First-principles data

## MgLu2HfO6 (R-3)
MACE-MPA-0 (machine-learned potential) results
formation enthalpy: -3.52 eV atom⁻¹